Computed values

When MgZnY₄Sc₂N₂ in #139 is calculated with PBEsol (remark: doubtful: the cell and its end members may not have kept one structure), the energy of mixing from MgY2ScN and ZnY2ScN in the P4/mmm structure is 8.659 meV/atom.